Computed values

Pca2_1 ZrO2 (011) slab in vacuum (8 cation layers), polar axis: c, cell area: 38 Å², adsorbed H2O: 4 per face, H⁺ moved from positive to negative face: 1 / one-shot HSE06 on r2SCAN+rVV10 orbitals and geometries (remark: not checked against measurements; some molecules are loosely bound and turn easily; sensitive to the arrangement of H; the k-mesh can miss a band edge) / ionisation energy (polarization's positive face) 7.79 eV / ionisation energy (polarization's negative face) 6.86 eV / electron affinity (polarization's positive face) 2.14 eV / electron affinity (polarization's negative face) 1.20 eV / calculated band gap (counting any surface states) 5.66 eV